Computed values

Calculations on the gas-phase protolysis MoCp2Cl2 + HI → MoCpCl2I + CpH with ωB97X-D3(BJ) yield a TS entropy for step 2 of 2 at 298 K and 1 bar relative to the separated reactants, triplet path of -140.3 J/(mol K) and a zero-point part of the transition-state enthalpy, triplet route, step 2 of 2, relative to infinitely separated reactants of 10.5 kJ/mol. Calculations on the gas-phase ligand exchange Rh(EtCp)(CO)2 + AlCl3 → RhCl(CO)2 + Al(EtCp)Cl2 with ωB97X-D3(BJ) yield a TS entropy at 298 K and 1 bar relative to separated reactants (singlet pathway, step 1 of 2) of -186.4 J/(mol K) and a zero-point vibrational energy (ZPVE) of the transition state relative to the separated reactants for singlet step 1 of 2 of -0.1 kJ/mol. With ωB97X-D3(BJ), we obtain for the gas-phase ligand exchange NiCp(NO) + AlCl3 → NiCl(NO) + AlCpCl2 (remark: spin-contaminated) a TS entropy at 298 K and 1 bar relative to separated reactants (singlet pathway, step 1 of 2) of -159.2 J/(mol K) and a zero-point vibrational energy (ZPVE) of the transition state relative to the separated reactants for singlet step 1 of 2 of 0.3 kJ/mol. Calculations on the vapor-phase conversion of WBr₅ and TiCl₄ into WBr₄Cl and TiBrCl₃ by exchange of ligands with ωB97X-D3(BJ) yield a transition-state entropy at 298 K and 1 bar (relative to the separated reactants, doublet path, step 1 of 2) of -172.5 J/(mol K) and a zero-point contribution to the transition-state enthalpy (relative to the separated reactants, doublet path, step 1 of 2) of 1.4 kJ/mol.